Q: What does RPBE//rev-vdW-DF2 give for the step CH3OH* → CH2OH* + H* on hfac-precovered Ir(211) (1.6 hfac/nm²) (1.82 nm² cell, hfac: hexafluoroacetylacetonate) (remark: the clean surface's cell may differ in width)?
A: The TS energy shift, covered minus clean surface, gas-referenced is -0.45 eV.

Task: estimate the r2SCAN+rVV10//rev-vdW-DF2 result for the reaction chd* → cyclo[CH2CHCHCHCHCH]* + H* on Rh(111) precovered with 1.9 (Cp) per nm² (1.57 nm² cell, chd: 1,3-cyclohexadiene) (remark: the same calculation in rev-vdW-DF2 missed its lab check on clean surfaces' barriers; the slab's lower magnetic state isn't used; the clean surface's cell may differ in width; the clean surface's value is doubtful).
Answer: TS energy shift, covered minus clean surface, gas-referenced 0.30 eV

Task: estimate the r2SCAN+rVV10//rev-vdW-DF2 result for the reaction Ru(chd)* → Ru(cyclo[CH2CHCHCHCHCH])* + H* on Ru(10-15) precovered with 13.3 O per nm² (1.35 nm² cell, chd: 1,3-cyclohexadiene) (remark: the same calculation in rev-vdW-DF2 missed its lab check on clean surfaces' barriers; the barrier may be too high, as the path starts above the reactants' lowest state; the search may have missed a lower arrangement of the layer; the barrier may be too low, as DFT didn't follow the whole path; it binds differently on the clean surface).
Answer: TS energy shift, covered minus clean surface, gas-referenced 2.12 eV

Task: estimate the rev-vdW-DF2 result for the reaction TiCl4* → TiCl3* + Cl* on Al-terminated γ-TiAl(110) precovered with 8.8 Cl per nm² (supercell area of 1.37 nm²) (remark: this method missed its lab check on clean surfaces' barriers; the layer has a lower arrangement that the search missed; the surface itself rearranges; the layer rearranges into a higher form than its reference, and a lower one may exist; the search may have missed a lower arrangement of the layer; may include a further rebuilding of the surface; the layer is metastable; only an estimate, as no saddle converged; it binds differently on the clean surface).
Answer: TS energy shift, covered minus clean surface, gas-referenced 3.80 eV

Q: What does optB88-vdW//rev-vdW-DF2 give for the reaction Ti(N(CH3)2)3(Cp)* → Ti(N(CH3)2)2(Cp)* + N(CH3)2* on Si-terminated C54-TiSi2(111) precovered with 4.4 I per nm² (1.82 nm² cell) (remark: the same calculation in rev-vdW-DF2 missed its lab check on clean surfaces' barriers; the layer rearranges into a higher form than its reference, and a lower one may exist; it binds differently on the clean surface)?
A: The TS energy shift, covered minus clean surface, gas-referenced is 0.67 eV.

Task: estimate the RPBE//rev-vdW-DF2 result for CoH(PF3)4* dissociation to Co(PF3)4* and H* on the Co/Si-terminated CoSi(100) surface at a preadsorbed P coverage of 5.1 nm⁻² (supercell area of 1.56 nm²) (remark: it binds differently on the clean surface; the clean surface's cell may differ in width; the clean surface's value is doubtful).
Answer: TS energy shift, covered minus clean surface, gas-referenced 1.04 eV

Task: estimate the RPBE//rev-vdW-DF2 result for SiH2Cl2(ads) → SiHCl2(ads) + H(ads) on Si-terminated CoSi2(111), acac-precovered at 3.4 nm⁻² (1.49 nm² cell, acac: acetylacetonate) (remark: the layer has a lower arrangement that the search missed; the surface itself rearranges; counts from the reactant's rearranged layer; the top may be too high, as its layer is in a higher form than the reactant's; the clean surface's cell may differ in width; the clean surface's value is doubtful).
Answer: TS energy shift, covered minus clean surface, gas-referenced 1.80 eV

Q: What does rev-vdW-DF2 give for the reaction Si3H8* + F* → SiH3SiH2SiH2* + HF* on Si-terminated PtSi(011) (axes b < a < c) precovered with 5.1 F per nm² (supercell area of 1.58 nm²) (remark: this method missed its lab check on clean surfaces' barriers; the clean surface's value is doubtful)?
A: The TS energy shift, covered minus clean surface, gas-referenced is 1.13 eV.

Task: estimate the rev-vdW-DF2 result for transfer of a (CH3)3CN ligand from adsorbed Mo((CH3)3CN)2(N(CH3)2)2 to the Mo(321) surface, giving Mo((CH3)3CN)(N(CH3)2)2* + (CH3)3CN*, with 7.8 H atoms per nm² already adsorbed (supercell area of 1.67 nm²) (remark: this method missed its lab check on clean surfaces' barriers; the clean surface's value is doubtful).
Answer: TS energy shift, covered minus clean surface, gas-referenced 0.53 eV